DFT results

OH adsorption on fluorinated bixbyite In2O3(111), F coverage 10.1 nm⁻², associative (non-dissociative) adsorption at 0.56 nm⁻² by RPBE-D3//r2SCAN+rVV10 (remark: not checked against measurements; one of several forms of this termination; a bond of the surface opens) => adsorption energy (negative if bound) -0.89 eV
a bilayer of GaSe-type In2SSe (S-In-In-Se from the bottom) on InSe in AbbA CbbC stacking, sites lettered from the bottom, anions in capitals, strained to a common lattice by rev-vdW-DF2 (remark: not checked against measurements; sensitive to the choice of valence shells) => energy relative to AbbA BaaB stacking -7.76 meV per unit cell, interlayer spacing between the facing atomic planes 2.889 Å